DFT results

[r2SCAN] Cu diffusion along the coincidence interface of Ir(111) with N-terminated TiN(111), matched at 16:13 surface cells, rotated by 13.9°, TiN strained by 0.8% and 0.8% (remark: this method missed its lab check; an idealized interface): E_seg relative to the most stable bulk Ir site (negative = bound) = -0.92 eV
[rev-vdW-DF2] N₂H₄* → 2 NH₂* on Rh(211) with 1.7 EtCp/nm² preadsorbed, supercell area of 1.78 nm² (remark: not checked against measurements): reaction energy relative to isolated adsorbed species, without coadsorbate interactions = -2.24 eV
[PBEsol on HSE06 geometries] HfO₂/SiO₂/Si₀.₇₅Ge₀.₂₅(001) (channel strained to Si), Si dangling bond (backed by one Ge, one O and one Si) with added OH (charge 0; 0.2 Å into the amorphous SiO2 from the Si0.75Ge0.25/SiO2 interface at the channel's upper face; nearest its centre are O at 0.5 Å, H at 1.0 Å and Si at 1.3 Å) in a stack (remark: atoms' shifts narrowly missed their lab check; one small model of the interface; the alloy is an ordered stand-in): defect-induced initial-state O 1s CLS of a single atom at 3.8 Å from the centre of the defect = -0.02 eV, initial-state Si 2p BE shift due to the defect for the atom with the lower of 2 distinct values 4.0 Å from its center = -0.02 eV, initial-state Si 2p core-level shift (CLS) in binding energy due to the defect for a single atom at 4.0 Å from its centre (higher in value of 2 inequivalent sites there) = 0.05 eV, defect-induced initial-state Si 2p CLS of a single atom at 4.1 Å from the centre of the defect = -0.03 eV, defect-induced initial-state O 1s CLS of a single atom at 4.4 Å from the centre of the defect = 0.09 eV, defect-induced initial-state Ge 2p CLS of a single atom at 4.7 Å from the centre of the defect = -0.01 eV
[HSE06] monoclinic zirconia, point defect Os_Zr, charge -1, spin 1/2, about C1 symmetry, nucleus: O with 3 Zr at 2.14 to 2.28 Å and 1 Os at 2.16 Å, 2.16 Å from the atom with the most spin: Np↑ − Np↓ in the atom's PAW sphere = 0.011 electrons
[r2SCAN on HSE06 geometries] ordered Hf₀.₅Zr₀.₅O₂ (Pc), La_Zr-F_O complex, polar orthorhombic phase, Hf and Zr in alternate (001) planes, charge -1, spin 1/2, on the O site with 1 Hf and 2 Zr at a mean 2.11 Å, about C1 symmetry, nucleus: La with 7 O at 2.21 to 2.91 Å and 1 F at 2.45 Å, part of the defect, 4.02 Å from the atom with the most spin (remark: hardly checked against measurements for such a metal; this charge is never the stable one; the isotropic part lacks core polarization): isotropic HFCC for lanthanum-139 = -0.91 MHz, anisotropic HF constant b of ¹³⁹La (defined by A∥ = a + 2b) = 0.18 MHz
[r2SCAN] cuprite cuprous oxide, Hᵢ-V_O complex, charge -1, C2v symmetry, local vibrational mode: the highest of 2: fraction of the mode's kinetic energy localized on the defect's H atom = 0.98, angle between ⟨100⟩ and the displacement of the defect H atom = 0 °
[r2SCAN] Mg at the Σ11 (332)[11̄0] STGB in fcc Cu, substitutional at Cu site, 0.83 solute atoms/nm²: shortest magnesium-copper distance = 2.57 Å, Bader-analysis charge state of the magnesium solute (negative = electrons gained) = 1.58 e, expansion normal to the boundary relative to the clean boundary = 0.04 Å
[r2SCAN+rVV10//rev-vdW-DF2] reaction TaCp2* + H* → Ta(Cp)* + CpH* on Si-terminated TaSi2(10-12) (remark: this method puts whole depositions too far uphill): reaction energy relative to isolated adsorbed species, without coadsorbate interactions = -1.37 eV